## TaNb2W2Mo(100) surface (Cmmm), 9.6 Å film
hybrid DFT (HSE06) results
work function Φ: 3.75 eV

## Pt4Ni3Ga (I4/mmm), (100) surface, 7.7 Å film
DFT (PBEsol) results
work function Φ: 5.27 eV

## LaYAgAl(110) surface (P4mm), 5.0 Å film
hybrid DFT (HSE06) results
work function Φ: 2.95 eV

## Mg2Pt3Pd8(010) surface (P-1), 5.9 Å film
DFT (PBEsol) results
work function Φ: 4.50 eV

## FeCoPt2(010) surface (Cm), 6.7 Å film
hybrid DFT (HSE06) results
work function Φ: 4.29 eV

## Sc4IrNi2(0001) surface (R-3m), 7.2 Å film
DFT (LDA) results
work function Φ: 2.81 eV

## CdHgTe2, substitutional gallium impurity at the mercury site in a sheet, 1 in 8
DFT (PBEsol) results
remark: doubtful
work function Φ: 4.39 eV

## Ti2NAs(11-20) surface (R3m), 4.7 Å film
DFT (PBEsol) results
work function Φ: 4.09 eV

## Y3AlSe2, (001)-cut slab, about 13 Å thick (on the ordered crystal's own axes)
DFT (PBEsol) results
work function Φ: 2.88 eV

## La2RhAl4Ge2(100) surface (I4/mmm), 8.5 Å film
DFT (r2SCAN) results
work function Φ: 3.55 eV

## Ta4Pt5Zn(101) surface (P4/mmm), 11.1 Å film
GAM results
work function Φ: 4.30 eV

## PdF4 (Cmce), sheet, 3 layers
r2SCAN+D3(BJ) results
work function Φ: 9.59 eV

## Bi2SbTe(11-20) surface (R-3m), 9.2 Å film
MGGAC results
work function Φ: 4.36 eV

## Fe3CoPt4(110) surface (P4/mmm), 9.5 Å film
DFT (r2SCAN) results
work function Φ: 4.90 eV

## PtPd4Ni4(100) surface (I4/mmm), 8.0 Å film
DFT (r2SCAN) results
work function Φ: 4.46 eV

## NiAgCu2(11-20) surface (R-3m), 6.6 Å film
vdW-DF3-opt2 results
work function Φ: 4.68 eV